Calculated properties

Task: estimate the rVV10 result for monoclinic InBiSe2Te in Cm, no. 8.
Answer: maximum zone-centre vibrational frequency of the computational cell 164.5 cm^-1

Task: estimate the DFT-r2SCAN result for AgPbBr3 in P1.
Answer: maximum zone-centre vibrational frequency of the computational cell 151.5 cm^-1

Task: estimate the DFT-r2SCAN result for monoclinic Sr4CaCdO6 in C2/m, no. 12.
Answer: maximum zone-centre vibrational frequency of the computational cell 465.8 cm^-1 and E_mix (ref. Sr2CdO3 and Sr2CaO3, both P-3m1) 1.251 meV/atom

Q: What does DFT-r2SCAN give for monoclinic AlGa4N4P in Cm, no. 8?
A: The maximum zone-centre vibrational frequency of the computational cell is 703.9 cm^-1 and the E_mix (ref. Al5N4P and Ga5N4P, both Imm2) is -22.93 meV/atom.

Q: What does DFT-PBEsol give for cubic ordered Al0.75Ga0.25N in Pm-3m, no. 221?
A: The maximum zone-centre vibrational frequency of the computational cell is 675.8 cm^-1 and the E_mix (ref. AlN and GaN, both Fm-3m) is 27.97 meV/atom.

Q: What does rVV10 give for monoclinic Sc4O4IBr3 in Cm, no. 8?
A: The maximum zone-centre vibrational frequency of the computational cell is 579.6 cm^-1.

Q: What does DFT-r2SCAN give for orthorhombic ordered Sn0.25Si0.75 in Pmm2, no. 25?
A: The maximum zone-centre vibrational frequency of the computational cell is 489.2 cm^-1.

Task: estimate the DFT-r2SCAN result for tetragonal PbCu2O2 in I41/amd, no. 141.
Answer: maximum zone-centre vibrational frequency of the computational cell 605.5 cm^-1

Task: estimate the DFT-r2SCAN result for Na2La2Se3S in Cm.
Answer: maximum zone-centre vibrational frequency of the computational cell 213.4 cm^-1 and E_mix (ref. NaLaSe2 and NaLaS2, both R-3m) 3.242 meV/atom

Q: What does DFT-HSE06 give for monoclinic CaZrGeO5 in C2/c, no. 15?
A: The maximum zone-centre vibrational frequency of the computational cell is 869.0 cm^-1.

Task: estimate the DFT-HSE06 result for rhombohedral LiAgTaNbO6 in R3, no. 146.
Answer: maximum zone-centre vibrational frequency of the computational cell 925.6 cm^-1 and E_mix (ref. LiAgTa2O6 and LiAgNb2O6, both R3) 2.947 meV/atom

Task: estimate the PET-OMat-S (machine-learned potential) result for tetragonal VCrRu2 in P4/mmm, no. 123.
Answer: maximum zone-centre vibrational frequency of the computational cell 256.0 cm^-1

Q: What does DFT-r2SCAN give for rhombohedral NaCaCdInBr6 in R3, no. 146?
A: The maximum zone-centre vibrational frequency of the computational cell is 191.4 cm^-1 and the E_mix (ref. NaCa2InBr6 and NaCd2InBr6, both R3) is 4.476 meV/atom.

Q: What does LDA+U give for rhombohedral NiO (nickel(II) oxide) in R-3m, no. 166 (-2.25% uniaxial strain along [11-20])?
A: The maximum zone-centre vibrational frequency of the computational cell is 574.2 cm^-1, the highest spin moment of any atom is 1.667 μB, the strain energy E_s is 3.866 meV/atom and the stress along the uniaxial loading direction (positive for tension) is -6.472 GPa.
As measured, unstrained NiO (rhombohedral, R-3m) has an ordered moment of 2 μB (for Ni, neutron diffraction).

Task: estimate the HSE06+D3(BJ) result for InSeI in C2/m.
Answer: maximum zone-centre vibrational frequency of the computational cell 231.0 cm^-1

Task: estimate the DFT-r2SCAN result for triclinic Sr5Ca3Ru2N8 in P1, no. 1.
Answer: maximum zone-centre vibrational frequency of the computational cell 707.2 cm^-1

Q: What does DFT-r2SCAN give for orthorhombic Ca2MgTe2S in Immm, no. 71?
A: The maximum zone-centre vibrational frequency of the computational cell is 268.6 cm^-1.

Q: What does PET-OMat-S (machine-learned potential) give for orthorhombic BaTaN3 in Cmcm, no. 63?
A: The maximum zone-centre vibrational frequency of the computational cell is 1122 cm^-1.

Task: estimate the AM05 result for tetragonal ordered Mo0.5W0.5O3 in P4/n, no. 85.
Answer: maximum zone-centre vibrational frequency of the computational cell 1040 cm^-1

Q: What does MACE-MPA-0 (machine-learned potential) give for Co2ZnGe in Cmmm?
A: The maximum zone-centre vibrational frequency of the computational cell is 247.8 cm^-1.

Task: estimate the DFT-PBEsol result for monoclinic ordered Mo0.25W0.75O3 in Pm, no. 6.
Answer: maximum zone-centre vibrational frequency of the computational cell 1031 cm^-1

Q: What does DFT-PBEsol give for trigonal CsGaAsH in P3m1, no. 156?
A: The maximum zone-centre vibrational frequency of the computational cell is 1616 cm^-1.

Q: What does DFT-r2SCAN give for cubic PdSn2 in Fm-3m, no. 225?
A: The maximum zone-centre vibrational frequency of the computational cell is 162.0 cm^-1.

Q: What does DFT-r2SCAN give for monoclinic LaCS in C2/m, no. 12?
A: The maximum zone-centre vibrational frequency of the computational cell is 1872 cm^-1.

Q: What does PET-MAD-S 1.6 (machine-learned potential) give for monoclinic BaSrV2O7 in C2, no. 5?
A: The maximum zone-centre vibrational frequency of the computational cell is 892.6 cm^-1.

Task: estimate the DFT-r2SCAN result for orthorhombic Cs3KCu3Ag in Pmm2, no. 25.
Answer: maximum zone-centre vibrational frequency of the computational cell 230.6 cm^-1 and E_mix (ref. Cs4Cu3Ag and K4Cu3Ag, both Pmm2) 8.498 meV/atom

Q: What does PET-OMAD-S (machine-learned potential) give for ZrGeSb in P4/nmm?
A: The maximum zone-centre vibrational frequency of the computational cell is 218.6 cm^-1.

Task: estimate the DFT-HSE06 result for orthorhombic Ta4NbMo2 in Cmmm, no. 65 (remark: doubtful: differences from other cells or methods may come from unequal k-meshes, smearings or other settings).
Answer: maximum zone-centre vibrational frequency of the computational cell 322.2 cm^-1

Task: estimate the MACE-MPA-0 (machine-learned potential) result for monoclinic In4NP2As in Pm, no. 6.
Answer: maximum zone-centre vibrational frequency of the computational cell 459.8 cm^-1

Q: What does DFT-HSE06 give for rhombohedral NaAlHf2O6 in R3, no. 146?
A: The maximum zone-centre vibrational frequency of the computational cell is 811.1 cm^-1.

Q: What does DFT-HSE06 give for triclinic In2AlGaB2P6 in P1, no. 1?
A: The maximum zone-centre vibrational frequency of the computational cell is 711.2 cm^-1 and the E_mix (ref. InGaBP3 and InAlBP3, both Cm) is 0.018 meV/atom.

Q: What does r²SCAN+D3(BJ) give for Ag3AlGa2O6 in C2/m?
A: The maximum zone-centre vibrational frequency of the computational cell is 693.5 cm^-1 and the E_mix (ref. AgAlO2 and AgGaO2, both R-3m) is 4.175 meV/atom.